Simulation summary

* Pd8Mg(110) (space group I4/mmm), t_film = 11.7 Å: r2SCAN+SOC workfunction 4.97 eV
* PtCa2P, (010)-oriented film, ≈9-Å-thick layer with the outermost Ca substituted by Ba, indices in the ordered crystal's lattice basis: DFT-HSE06 workfunction 2.45 eV
* AuPd2Hf(110) (space group P4/mmm), t_film = 12.1 Å: r2SCAN+SOC workfunction 4.63 eV
* Cu3Au-type Pt3Mn(311), t_film = 5.8 Å: DFT-PBEsol workfunction 5.07 eV
* Rh4RuHf5(110) (space group P4/mmm), t_film = 9.3 Å: DFT-r2SCAN workfunction 4.10 eV
* Co4NbTi5(110) (space group P4/mmm), t_film = 4.2 Å: BEEF-vdW workfunction 4.18 eV
* Hf6Sb2As (space group P-62m), (10-10) surface, 6.5 Å film: vdW-DF workfunction 3.54 eV
* CoSe2(001) (space group Fd-3m), t_film = 9.6 Å: DFT-r2SCAN workfunction 5.42 eV
* Ni2TaTe3 (space group P2_1/m), two-dimensional crystal, 2 monolayers: r2SCAN+rVV10 workfunction 4.69 eV
* GaIrFeTi(110) (space group F-43m), t_film = 6.3 Å: DFT-PBEsol workfunction 4.70 eV
* SnCo2U2(100) (space group P4/mbm), t_film = 10.8 Å: DFT (LDA) workfunction 3.50 eV
* RuMoNbC(11-20) (space group P-6m2), t_film = 7.5 Å: DFT-PBEsol workfunction 4.04 eV